Calculated properties

Q: What does GGA-PBE give for monoclinic Pb$_{2}$PtMoH$_{12}$ [C2/m, #12]?
A: The average distance from the H site to its first coordination shell is 1.744 Å.